Calculated properties

Al(CH3CH(CH2)CH3)Br2* decomposition to Al(CH3CH(CH2)CH3)Br* + Br* over the Al/Sc-terminated (111) surface of Al3Sc | RPBE//rev-vdW-DF2 | activation energy from the adsorbed reactant 0.08 eV | TS energy vs. gas-phase reactant -0.67 eV